Simulation summary

## bixbyite In2O3 (space group Ia-3), Ga on In's site next to a vacancy of In, charge 0, spin 1/2, on the In site with 6 O at a mean 2.19 Å and the In site with 6 O at a mean 2.19 Å, about C1 symmetry, nucleus: In with 6 O at 2.09 to 2.49 Å, 2.49 Å from the atom with the most spin
HSE results
remark: the isotropic part lacks core polarization
isotropic ¹¹⁵In hyperfine coupling a: -30.6 MHz
axial ¹¹⁵In hyperfine coupling b (A∥ = a + 2b): 0.62 MHz

## indium gallium zinc oxide (space group #10), indium vacancy (V_In), Ga and Zn ordered in rows, charge -1, spin 1, on the In site with 6 O at a mean 2.19 Å, about C2h symmetry, nucleus: In with 6 O at 2.09 to 2.26 Å, 2.23 Å from the atom with the most spin, mean of 4 alike
r2SCAN on HSE06 geometries results
remark: this charge is never the stable one; the isotropic part lacks core polarization
isotropic ¹¹⁵In hyperfine coupling a: -41.5 MHz
axial ¹¹⁵In hyperfine coupling b (A∥ = a + 2b): -1.22 MHz